DFT results

r2SCAN and r2SCAN+rVV10 gives RbCu2TaSe4 in Ama2 (remark: signs depend on the cell's orientation) a Pockels coefficient r51 of -1.45 pm/V, a Pockels coefficient r23 of 1.31 pm/V, a Pockels coefficient r42 of 1.23 pm/V, a Pockels coefficient r13 of -1.15 pm/V and a Pockels coefficient r33 of 0.56 pm/V.
DFT (r2SCAN) predicts that Ca2AsPO7 in Cm (remark: signs depend on the cell's orientation) has a Pockels coefficient r31 of 0.92 pm/V, a Pockels coefficient r62 of 0.82 pm/V, a Pockels coefficient r21 of 0.73 pm/V, a Pockels coefficient r23 of -0.67 pm/V, a Pockels coefficient r53 of 0.41 pm/V and a Pockels coefficient r11 of 0.38 pm/V.
r2SCAN and r2SCAN+rVV10 predicts that Mg5TeSe4 in I-4m2 (remark: signs depend on the cell's orientation) has a Pockels coefficient r13 of 0.30 pm/V and a Pockels coefficient r51 of 0.27 pm/V.
r2SCAN and r2SCAN+rVV10 gives WMoSe4 in P-6m2 (remark: signs depend on the cell's orientation) a Pockels coefficient r22 of 0.26 pm/V.
DFT (r2SCAN) gives Tm(HCO2)3 in R3m (remark: signs depend on the cell's orientation) a Pockels coefficient r22 of -2.19 pm/V, a Pockels coefficient r51 of -1.16 pm/V, a Pockels coefficient r33 of 1.12 pm/V and a Pockels coefficient r13 of -0.64 pm/V.
DFT (r2SCAN) gives the silver copper vanadium selenide AgCu2VSe4 in P-42m (remark: signs depend on the cell's orientation) a Pockels coefficient r63 of -0.25 pm/V and a Pockels coefficient r41 of -0.08 pm/V.
DFT (r2SCAN) predicts that the calcium silver rhodium fluoride CaAgRhF6 in P42nm (remark: signs depend on the cell's orientation) has a Pockels coefficient r13 of 5.87 pm/V, a Pockels coefficient r51 of 5.56 pm/V and a Pockels coefficient r33 of -0.81 pm/V.
DFT (r2SCAN) predicts that ordered Ge0.1875Si0.8125 in P1 (remark: signs depend on the cell's orientation) has a Pockels coefficient r53 of 0.00 pm/V, a Pockels coefficient r21 of 0.00 pm/V, a Pockels coefficient r31 of 0.00 pm/V, a Pockels coefficient r13 of 0.00 pm/V, a Pockels coefficient r62 of 0.00 pm/V and a Pockels coefficient r11 of 0.00 pm/V.
DFT (r2SCAN) gives CsSi(P2O7)F in P21 (remark: signs depend on the cell's orientation) a Pockels coefficient r41 of 0.07 pm/V and a Pockels coefficient r52 of 0.05 pm/V.
r2SCAN and r2SCAN+rVV10 predicts that BaLa2S4 in I-42d (remark: signs depend on the cell's orientation) has a Pockels coefficient r41 of -1.16 pm/V and a Pockels coefficient r63 of -0.06 pm/V.
DFT (r2SCAN) predicts that zinc-blende ZnSe in F-43m (remark: signs depend on the cell's orientation) has a Pockels coefficient r41 of -2.49 pm/V.
DFT (r2SCAN) predicts that Cu2MgSiSe4 in I-42m (remark: signs depend on the cell's orientation) has a Pockels coefficient r41 of 1.54 pm/V and a Pockels coefficient r63 of 1.16 pm/V.
r2SCAN and r2SCAN+rVV10 gives Mg3ZnTe4 in P-43m (remark: signs depend on the cell's orientation) a Pockels coefficient r41 of -1.87 pm/V.
DFT (r2SCAN) predicts that CuBO2 in I-42d (remark: signs depend on the cell's orientation) has a Pockels coefficient r63 of 4.36 pm/V and a Pockels coefficient r41 of 1.19 pm/V.
DFT (r2SCAN) gives ordered Ga0.25Al0.75P in P-43m (remark: signs depend on the cell's orientation) a Pockels coefficient r41 of -0.95 pm/V.
DFT (r2SCAN) gives Ga4SnO7 in Pmn21 (remark: signs depend on the cell's orientation) a Pockels coefficient r42 of -2.34 pm/V, a Pockels coefficient r51 of -1.98 pm/V, a Pockels coefficient r13 of -1.46 pm/V, a Pockels coefficient r23 of -1.31 pm/V and a Pockels coefficient r33 of -0.90 pm/V.
DFT (r2SCAN) predicts that Mg4B6O13 in I-43m (remark: signs depend on the cell's orientation) has a Pockels coefficient r41 of -0.37 pm/V.
DFT (r2SCAN) gives BaCO3 in R3m (remark: signs depend on the cell's orientation) a Pockels coefficient r22 of -2.80 pm/V, a Pockels coefficient r33 of 2.18 pm/V, a Pockels coefficient r13 of -0.80 pm/V and a Pockels coefficient r51 of -0.47 pm/V.
DFT (r2SCAN) gives the calcium gallium oxide Ca5Ga6O14 in Cmc21 (remark: signs depend on the cell's orientation) a Pockels coefficient r42 of 0.56 pm/V, a Pockels coefficient r13 of 0.34 pm/V, a Pockels coefficient r51 of 0.13 pm/V, a Pockels coefficient r33 of -0.10 pm/V and a Pockels coefficient r23 of -0.04 pm/V.
DFT (r2SCAN) predicts that Ag2B2Se3S in C2 (remark: signs depend on the cell's orientation) has a Pockels coefficient r63 of -1.92 pm/V, a Pockels coefficient r32 of -1.84 pm/V, a Pockels coefficient r43 of -1.50 pm/V, a Pockels coefficient r61 of 1.49 pm/V, a Pockels coefficient r12 of 1.30 pm/V and a Pockels coefficient r52 of -1.16 pm/V.
DFT (r2SCAN) gives PbB2O3F2 in P31m (remark: signs depend on the cell's orientation) a Pockels coefficient r33 of 5.21 pm/V, a Pockels coefficient r13 of 1.50 pm/V, a Pockels coefficient r11 of -1.06 pm/V and a Pockels coefficient r51 of 0.90 pm/V.